Simulation summary

Compound  Functional  Remark  Result
single W adatom on Ta(110) with Ir in a quarter of its top layer  transition-state theory on RPBE with r2SCAN+rVV10's prefactor  not checked against measurements; the added element's arrangement is assumed; the prefactor is assumed, and may be tenfold off  rate per path of the adatom exchange mechanism with a surface-layer atom at 25 °C 4.2e-07 s⁻¹; rate per path of the adatom exchange mechanism with a surface-layer atom at 100 °C 0.0028 s⁻¹; rate per path of the adatom exchange mechanism with a surface-layer atom at 250 °C 63 s⁻¹; rate per path of the adatom exchange mechanism with a surface-layer atom at 400 °C 16000 s⁻¹
single Co adatom on Cu(111) with Mg in a quarter of its top layer  transition-state theory on RPBE with r2SCAN+rVV10's prefactor  not checked against measurements; the added element's arrangement is assumed; the prefactor is assumed, and may be tenfold off  rate per path of the adatom exchange mechanism with a surface-layer atom at 25 °C 240 s⁻¹; rate per path of the adatom exchange mechanism with a surface-layer atom at 100 °C 29000 s⁻¹; rate per path of the adatom exchange mechanism with a surface-layer atom at 250 °C 6.6e+06 s⁻¹; rate per path of the adatom exchange mechanism with a surface-layer atom at 400 °C 1.4e+08 s⁻¹
individual Cu atom on the (100) surface of Pt  transition-state theory on RPBE with r2SCAN+rVV10's prefactor  the same calculation in r2SCAN+rVV10 missed its lab check on barriers; the prefactor is assumed, and may be tenfold off  rate per path of the adatom exchange mechanism with a surface-layer atom at 25 °C 32 s⁻¹; rate per path of the adatom exchange mechanism with a surface-layer atom at 100 °C 5400 s⁻¹; rate per path of the adatom exchange mechanism with a surface-layer atom at 250 °C 1.9e+06 s⁻¹; rate per path of the adatom exchange mechanism with a surface-layer atom at 400 °C 4.8e+07 s⁻¹
a single Cu adatom on Al(111) with Ga in a quarter of its top layer  transition-state theory on PBEsol with r2SCAN+rVV10's prefactor  not checked against measurements; the adatom is metastable, as it's lower once it enters or rearranges the surface; the added element's arrangement is assumed; the prefactor is assumed, and may be tenfold off; only a scale, as the barrier is under 3 kT  rate per path of the adatom exchange mechanism with a surface-layer atom at 400 °C 2e+11 s⁻¹